Simulation summary

formula & system & theory & remark & width of a shear domain wall (Frenkel-Kontorova model) [nm] \\
\hline
bilayer BN (0° twist, sliding from Ab Bc to Ab Ca) & with +1% biaxial strain applied, stacking notation starts at the bottom, capitals mark anions & LDA & the same calculation in r2SCAN+rVV10 missed its lab check & 6.40 \\